Simulation summary

Co2NiAl in I4/mmm, (100) surface, 7.1 Å film | PBE | surface formation energy 2.2 J/m²
monoclinic BiSnSbTe₄ in No. 11, freestanding sheet, 1L | rev-vdW-DF2 | average nearest-neighbor distance 3.062 Å | vertical height h between the lowest and highest atoms 11.27 Å | a-axis lattice constant 4.374 Å | unit-cell parameter b 7.588 Å
tetragonal indium bismuthide in No. 129, (100) surface, 9.8-Å-thick slab | PBEsol | average nearest-neighbor distance 3.089 Å | distance between the top and bottom atomic planes of the slab 7.166 Å | closest atom–atom distance 3.076 Å
monoclinic ZnMg₂Cl₆ in No. 12 | PBE+D3(BJ) | computed energy band gap 4.6 eV
wurtzite magnesium oxide in No. 186, (112̄0) surface, 9.9-Å-thick slab | rev-vdW-DF2 | ionisation energy 5.9 eV; vs expt.: MgO (Fm-3m): ionisation energy = 9.1 eV (UPS)
trigonal Ru₃AlZr₂ in No. 164 | AM05 | computed energy band gap 0.0 eV
trigonal ordered InSe₀.₅S₀.₅ in No. 156, freestanding sheet, number of layers: 2 | PBE+D3(BJ) | conduction-band effective mass 0.20 m_0
orthorhombic Fe₃MoLi₄P₄ in No. 38, neutral Li monovacancy (next to 3 Fe, 4 Li, 1 Mo and 5 P), simulation box of 24 atoms | PBE | average outward displacement of the defect's nearest neighbors -0.024 Å | largest atomic shift in the host crystal 0.109 Å
Si₄H, freestanding sheet, bromine replacing the outermost hydrogen | r2SCAN | ionisation energy 5.5 eV
Y3Lu2AlO9 in P31m | LDA (VWN) (remark: doubtful: it includes the strain energy of another functional's geometry) | E_mix (ref. YLuO₃ and YAlO₃, both P3m1) -57.62 meV atom⁻¹
monoclinic AlBP₂ in No. 12 | PBEsol | V/N 16 Å³/atom
monoclinic CuCo in No. 12, (100) surface, 10.1-Å-thick slab | PBEsol | average nearest-neighbor distance 2.395 Å | distance between the top and bottom atomic planes of the slab 8.242 Å | closest atom–atom distance 2.343 Å
CdHgZnS3 in Cm, (010) surface, 8.1 Å film | PET-OMat-S (machine-learned potential) | surface formation energy 0.3 J/m²
trigonal Ti₃Sr₂BaO₉ in No. 156 | PBEsol | hole eff. mass (directional harmonic avg.) 1.129 m_0
monoclinic CdPtHf₄ in No. 12, (100) surface, 11.5-Å-thick slab | PBE | work function Φ 4.2 eV
Co3Mn in Pm-3m, (111) surface, 7.9 Å film | PBE (remark: doubtful: it includes the strain energy of another functional's geometry) | surface formation energy 2.5 J/m²